Calculations on LaCu3BeSi (P-6m2) with PBEsol yield a cell volume per atom of 14.8 Å^3/atom.